Calculated properties

Sr2SnO4 in P42/ncm, Cr at the Sn position (Cr_Sn), substitution level 1/4 by r2SCAN meta-GGA => net spin magnetisation per cell 2 μ_B, largest atomic spin magnetic moment 1.898 μ_B
MnCr2Se4 in P-1, neutral Se self-interstitial (Se_i), 28-atom supercell by DFT (PBEsol) (remark: doubtful) => net spin magnetisation per cell 0.484 μ_B, largest atomic spin magnetic moment 3.799 μ_B
Cd5S3Se2 in Cm, P substituting for S (site 1 of 2), 1 in 9 by DD-RSH-CAM (remark: doubtful) => net spin magnetisation per cell 0.500 μ_B, largest atomic spin magnetic moment 0.102 μ_B
Lu2TaNbO8 in P2, neutral Lu vacancy (site 2 of 2), 24-atom cell by r2SCAN+D3(BJ) => net spin magnetisation per cell 3 μ_B, largest atomic spin magnetic moment 0.566 μ_B
Hf4S2Se5Te in Pm, neutral Te vacancy (V_Te), 48-atom supercell by rVV10 (remark: doubtful) => net spin magnetisation per cell 0.355 μ_B, largest atomic spin magnetic moment 0.033 μ_B
CaCrF6 in R-3, neutral Ca vacancy (V_Ca), 32-atom supercell by r2SCAN+rVV10 => net spin magnetisation per cell 6 μ_B, largest atomic spin magnetic moment 1.721 μ_B
beta-SeO2 in Pmc21, Fe at the Se position (Fe_Se) (site 1 of 2), 6.25% Fe substitution by DFT-LDA => net spin magnetisation per cell 4 μ_B, largest atomic spin magnetic moment 2.911 μ_B
SrO2 in Cmcm, Lu at the Sr position (Lu_Sr), substitution level 1/12 by DFT (PBEsol) => net spin magnetisation per cell 1 μ_B, largest atomic spin magnetic moment 0.464 μ_B
W3ReSSe7 in Pm, N at the Se position (N_Se) (site 5 of 7), 14.3% N substitution by HSE06 hybrid DFT => net spin magnetisation per cell 0.133 μ_B, largest atomic spin magnetic moment 0.095 μ_B
Ca2NiTe4O10Cl2 in P-1, Bi at the Te position (Bi_Te) (4-fold site), substitution level 1/8 by r2SCAN+rVV10 => net spin magnetisation per cell 3 μ_B, largest atomic spin magnetic moment 1.621 μ_B
M-YTaO4, Br at the O position (Br_O) (3-fold site), substitution level 1/16 by LAK => net spin magnetisation per cell 1 μ_B
MgBeSe2 in Cm, neutral Mg vacancy (site 2 of 2), 48-atom cell by r2SCAN meta-GGA => net spin magnetisation per cell 2 μ_B, largest atomic spin magnetic moment 0.266 μ_B
CaGeO3 perovskite in Pnma, vanadium at the Ge position, substitution level 1/8 by DFT (PBEsol) => net spin magnetisation per cell 1 μ_B, largest atomic spin magnetic moment 0.783 μ_B
EuCuSb in P63/mmc, neutral Sb self-interstitial (Sb_i), 24-atom supercell by WC => net spin magnetisation per cell 55.02 μ_B, largest atomic spin magnetic moment 6.654 μ_B
Rb2SnSb2 in C2/c, Te at the Sb position (Te_Sb), substitution level 1/12 by r2SCAN+D3(BJ) => net spin magnetisation per cell 1 μ_B, largest atomic spin magnetic moment 0.094 μ_B
K5AuO2Te in P4/mmm, neutral Te-on-Au antisite, 36-atom cell by mTASK => net spin magnetisation per cell 1 μ_B, largest atomic spin magnetic moment 0.250 μ_B
InAl2As3 in P3m1, neutral As vacancy (V_As) (site 3 of 6), 36-atom supercell by DFT (PBEsol) (remark: doubtful) => net spin magnetisation per cell 0.250 μ_B, largest atomic spin magnetic moment 0.018 μ_B
MgZnS2 in P-4m2, In at the Zn position (In_Zn), substitution level 1/8 by LMBJ => net spin magnetisation per cell 1 μ_B, largest atomic spin magnetic moment 0.351 μ_B
CuBiO2 in P-1, Ni substituting for Cu (site 2 of 2), 1 in 6 by AM05 => net spin magnetisation per cell 1 μ_B, largest atomic spin magnetic moment 0.822 μ_B
In2Ga3AlAs6 in P2, neutral As vacancy (V_As) (next to 2 Ga and 2 In), 24-atom supercell by mBEEF (remark: doubtful) => net spin magnetisation per cell 0.245 μ_B, largest atomic spin magnetic moment 0.026 μ_B
MgZn2S2Se in Cm, In at the Mg position (In_Mg), substitution level 1/6 by r2SCAN+D4 (remark: doubtful: the moment doesn't fit the electron count, so bands are partly filled on this k-mesh) => net spin magnetisation per cell 0.889 μ_B, largest atomic spin magnetic moment 0.223 μ_B
Mg2SiO4 in P-3m1, Sc at the Mg position (Sc_Mg) (site 1 of 2), substitution level 1/8 by mBJ => net spin magnetisation per cell 1 μ_B, largest atomic spin magnetic moment 0.842 μ_B
SrBi2O4 in C2/m, Zr at the Bi position (Zr_Bi) (site 2 of 2), substitution level 1/8 by rVV10 => net spin magnetisation per cell 1 μ_B
zircon GdVO4, Zr at the vanadium position (Zr_V), 16.7% Zr substitution by r2SCAN meta-GGA => net spin magnetisation per cell 41 μ_B, largest atomic spin magnetic moment 6.938 μ_B